Within r2SCAN+rVV10, Mn<sub>2</sub>TaSe<sub>6</sub> (C2/m) is found to have a principal component of the electric field gradient at the manganese site of 1.50 ×10²¹ V/m², a η of the EFG at Mn of 0.16, a Mn NQCC (absolute value) of 11.9 MHz, a highest Mn NQR frequency of 3.56 MHz, a principal component of the electric field gradient at the tantalum site of 15.5 ×10²¹ V/m² and a η of the EFG at Ta of 0.40.

NaTlReF6 (P-31c) was studied in r2SCAN, where its principal component of the electric field gradient at the rhenium site equals 3.77 ×10²¹ V/m², its η of the EFG at Re equals 0.00, its Re NQCC (absolute value) equals 177 MHz, its highest Re NQR frequency equals 53.0 MHz, its principal component of the electric field gradient at the fluorine site equals 10.6 ×10²¹ V/m² and its η of the EFG at F equals 0.13.

Within r2SCAN, YScCTe (P6<sub>3</sub>mc) is found to have a principal component of the electric field gradient at the yttrium site of 2.08 ×10²¹ V/m², a η of the EFG at Y of 0.00, a principal component of the electric field gradient at the scandium site of 0.49 ×10²¹ V/m², a η of the EFG at Sc of 0.00, a Sc NQCC (absolute value) of 2.61 MHz and a highest Sc NQR frequency of 0.559 MHz.

Y<sub>3</sub>PdPt<sub>2</sub>In<sub>3</sub> (P-62m) was studied in r2SCAN, where its principal component of the electric field gradient at the yttrium site equals 4.26 ×10²¹ V/m², its η of the EFG at Y equals 0.26, its principal component of the electric field gradient at the palladium site equals 5.03 ×10²¹ V/m², its η of the EFG at Pd equals 0.00, its Pd NQCC (absolute value) equals 80.3 MHz and its highest Pd NQR frequency equals 24.1 MHz.

Ra<sub>2</sub>GdTaO<sub>6</sub> (Fm-3m) was studied in r2SCAN, where its principal component of the electric field gradient at the radium site equals 0.00 ×10²¹ V/m², its principal component of the electric field gradient at the gadolinium site equals 0.00 ×10²¹ V/m², its principal component of the electric field gradient at the tantalum site equals 0.00 ×10²¹ V/m², its principal component of the electric field gradient at the oxygen site equals -0.39 ×10²¹ V/m², its η of the EFG at O equals 0.00 and its O NQCC (absolute value) equals 0.241 MHz.

C<sub>12</sub>H<sub>12</sub>Br<sub>4</sub>N<sub>2</sub>O<sub>4</sub> (C2/c) was studied in r2SCAN+rVV10, where its principal component of the electric field gradient at the nitrogen site equals -10.4 ×10²¹ V/m², its η of the EFG at N equals 0.05, its N NQCC (absolute value) equals 5.13 MHz and its highest N NQR frequency equals 3.91 MHz.

Hf<sub>2</sub>Pd<sub>2</sub>InSb (I-42d) was studied in r2SCAN, where its principal component of the electric field gradient at the hafnium site equals -7.36 ×10²¹ V/m², its η of the EFG at Hf equals 0.92, its Hf NQCC (absolute value) equals 600 MHz, its highest Hf NQR frequency equals 117 MHz, its principal component of the electric field gradient at the indium site equals -1.19 ×10²¹ V/m² and its η of the EFG at In equals 0.00.

CsSr<sub>4</sub>(BO<sub>3</sub>)<sub>3</sub> (Ama2) was studied in r2SCAN, where its principal component of the electric field gradient at the cesium site equals -8.35 ×10²¹ V/m², its η of the EFG at Cs equals 0.94, its Cs NQCC (absolute value) equals 0.693 MHz and its highest Cs NQR frequency equals 0.134 MHz.

Within r2SCAN, Y<sub>8</sub>NSe<sub>3</sub>S<sub>3</sub> (R-3m) is found to have a principal component of the electric field gradient at the sulfur site of 0.97 ×10²¹ V/m², a η of the EFG at S of 0.41, a S NQCC (absolute value) of 1.63 MHz and a highest S NQR frequency of 0.838 MHz.

Within r2SCAN+rVV10, Tl7SbSe6 (R3) is found to have a principal component of the electric field gradient at the antimony site of -16.6 ×10²¹ V/m², a η of the EFG at Sb of 0.00, a Sb NQCC (absolute value) of 217 MHz and a highest Sb NQR frequency of 65.2 MHz.

Within r2SCAN, YCoZn<sub>4</sub> (F-43m) is found to have a principal component of the electric field gradient at the yttrium site of -0.61 ×10²¹ V/m², a η of the EFG at Y of 0.00, a principal component of the electric field gradient at the cobalt site of 0.19 ×10²¹ V/m², a η of the EFG at Co of 0.00, a Co NQCC (absolute value) of 1.94 MHz and a highest Co NQR frequency of 0.416 MHz.

Within r2SCAN+rVV10, TcCl<sub>2</sub>F<sub>2</sub> (Immm) is found to have a principal component of the electric field gradient at the technetium site of -20.7 ×10²¹ V/m², a η of the EFG at Tc of 0.10, a Tc NQCC (absolute value) of 64.7 MHz, a highest Tc NQR frequency of 10.8 MHz, a principal component of the electric field gradient at the fluorine site of 10.5 ×10²¹ V/m² and a η of the EFG at F of 0.02.

HfNi<sub>2</sub>Ga<sub>5</sub> (I4/mmm) was studied in r2SCAN, where its principal component of the electric field gradient at the hafnium site equals -1.28 ×10²¹ V/m², its η of the EFG at Hf equals 0.00, its Hf NQCC (absolute value) equals 104 MHz and its highest Hf NQR frequency equals 22.3 MHz.

Within r2SCAN, Zr3WN6 (Cmc21) is found to have a principal component of the electric field gradient at the tungsten site of -35.6 ×10²¹ V/m² and a η of the EFG at W of 0.04.

Within r2SCAN+rVV10, Ba<sub>2</sub>ErNpS<sub>6</sub> (P2<sub>1</sub>/c) is found to have a principal component of the electric field gradient at the barium site of -3.83 ×10²¹ V/m², a η of the EFG at Ba of 0.63, a Ba NQCC (absolute value) of 21.9 MHz and a highest Ba NQR frequency of 11.6 MHz.

Ca<sub>3</sub>Ti<sub>2</sub>O<sub>7</sub> (Cmc2<sub>1</sub>) was studied in r2SCAN, where its principal component of the electric field gradient at the titanium site equals -1.71 ×10²¹ V/m², its η of the EFG at Ti equals 0.46, its Ti NQCC (absolute value) equals 10.2 MHz and its highest Ti NQR frequency equals 2.14 MHz.

Within r2SCAN+U, double perovskite Ca<sub>2</sub>CrSbO<sub>6</sub> is found to have a principal component of the electric field gradient at the calcium site of -2.42 ×10²¹ V/m², a η of the EFG at Ca of 0.22, a Ca NQCC (absolute value) of 2.39 MHz, a highest Ca NQR frequency of 0.510 MHz, a principal component of the electric field gradient at the chromium site of -0.40 ×10²¹ V/m² and a η of the EFG at Cr of 0.15.

Within r2SCAN+rVV10, Cu<sub>2</sub>MgAlTe<sub>4</sub> (I-42m) is found to have a principal component of the electric field gradient at the copper site of 0.42 ×10²¹ V/m², a η of the EFG at Cu of 0.00, a Cu NQCC (absolute value) of 2.23 MHz, a highest Cu NQR frequency of 1.11 MHz, a principal component of the electric field gradient at the magnesium site of 0.09 ×10²¹ V/m² and a η of the EFG at Mg of 0.00.

Within r2SCAN, BiCm<sub>3</sub>Sn<sub>4</sub>O<sub>14</sub> (R-3m) is found to have a principal component of the electric field gradient at the bismuth site of -24.8 ×10²¹ V/m², a η of the EFG at Bi of 0.00, a Bi NQCC (absolute value) of 253 MHz and a highest Bi NQR frequency of 42.1 MHz.

Within r2SCAN+rVV10, calcium silver uranium selenide (Ca₂Ag₂USe₆) (#12) is found to have a principal component of the electric field gradient at the silver site of -7.73 ×10²¹ V/m², a η of the EFG at Ag of 0.76, a principal component of the electric field gradient at the calcium site of 1.01 ×10²¹ V/m², a η of the EFG at Ca of 0.63, a Ca NQCC (absolute value) of 0.992 MHz and a highest Ca NQR frequency of 0.204 MHz.

Within r2SCAN, Ca<sub>4</sub>Pt (I4<sub>1</sub>/amd) is found to have a principal component of the electric field gradient at the calcium site of -2.30 ×10²¹ V/m², a η of the EFG at Ca of 0.42, a Ca NQCC (absolute value) of 2.27 MHz and a highest Ca NQR frequency of 0.478 MHz.

Within r2SCAN, Y<sub>5</sub>MgAg<sub>4</sub> (P4/mmm) is found to have a principal component of the electric field gradient at the magnesium site of 0.10 ×10²¹ V/m², a η of the EFG at Mg of 0.00, a Mg NQCC (absolute value) of 0.502 MHz and a highest Mg NQR frequency of 0.151 MHz.

La<sub>2</sub>Ag<sub>3</sub>AuZn<sub>4</sub> (P-4m2) was studied in r2SCAN, where its principal component of the electric field gradient at the lanthanum site equals 1.90 ×10²¹ V/m², its η of the EFG at La equals 0.89, its La NQCC (absolute value) equals 9.45 MHz and its highest La NQR frequency equals 1.85 MHz.

Within r2SCAN, francium lithium cadmium oxide (FrLiCdO₂) (#12) is found to have a principal component of the electric field gradient at the francium site of -17.1 ×10²¹ V/m², a η of the EFG at Fr of 0.78, a principal component of the electric field gradient at the lithium site of 0.12 ×10²¹ V/m², a η of the EFG at Li of 0.54, a Li NQCC (absolute value) of 0.116 MHz and a highest Li NQR frequency of 0.061 MHz.

Within r2SCAN, CaAu<sub>8</sub>In<sub>3</sub> (R3m) is found to have a principal component of the electric field gradient at the calcium site of -0.37 ×10²¹ V/m², a η of the EFG at Ca of 0.00, a Ca NQCC (absolute value) of 0.360 MHz and a highest Ca NQR frequency of 0.077 MHz.

Ni<sub>6</sub>Cu<sub>5</sub>Sn (Cmmm) was studied in r2SCAN, where its principal component of the electric field gradient at the tin site equals -6.12 ×10²¹ V/m² and its η of the EFG at Sn equals 0.10.

Within r2SCAN, Y<sub>3</sub>RhZn (Fmmm) is found to have a principal component of the electric field gradient at the rhodium site of -5.34 ×10²¹ V/m², a η of the EFG at Rh of 0.95, a principal component of the electric field gradient at the zinc site of -0.56 ×10²¹ V/m², a η of the EFG at Zn of 0.73, a Zn NQCC (absolute value) of 1.65 MHz and a highest Zn NQR frequency of 0.456 MHz.

BaLa<sub>3</sub>Ag<sub>4</sub> (P4/mmm) was studied in r2SCAN, where its principal component of the electric field gradient at the silver site equals 3.26 ×10²¹ V/m² and its η of the EFG at Ag equals 0.43.

KAgSeCl<sub>6</sub> (P312) was studied in r2SCAN+rVV10, where its principal component of the electric field gradient at the selenium site equals -0.014 ×10²¹ V/m², its principal component of the electric field gradient at the chlorine site equals 21.2 ×10²¹ V/m², its η of the EFG at Cl equals 0.27, its Cl NQCC (absolute value) equals 41.8 MHz and its highest Cl NQR frequency equals 21.1 MHz.

Within r2SCAN, SrGeRuO<sub>6</sub> (P-31c) is found to have a principal component of the electric field gradient at the oxygen site of 7.50 ×10²¹ V/m², a η of the EFG at O of 0.32, an O NQCC (absolute value) of 4.64 MHz and a highest O NQR frequency of 1.37 MHz.

Within r2SCAN, Sr<sub>5</sub>TaN<sub>5</sub> (Pbcm) is found to have a principal component of the electric field gradient at the tantalum site of -14.9 ×10²¹ V/m², a η of the EFG at Ta of 0.40, a Ta NQCC (absolute value) of 1143 MHz and a highest Ta NQR frequency of 241 MHz.

Within r2SCAN+U, Li<sub>4</sub>NiPtO<sub>6</sub> (C2) is found to have a principal component of the electric field gradient at the nickel site of 0.53 ×10²¹ V/m², a η of the EFG at Ni of 0.53, a Ni NQCC (absolute value) of 2.07 MHz and a highest Ni NQR frequency of 1.08 MHz.